Within PBE0-D3(BJ)//ωB97X-D3(BJ), the gas-phase protolysis Ti(CH3)2Cp2 + HCOOH → Ti(HCOO)(CH3)Cp2 + CH4 (remark: the same calculation in ωB97M-V missed its lab check on activation energies) is found to have a singlet TS enthalpy relative to isolated reactants (T = 298 K) of 22.5 kJ/mol.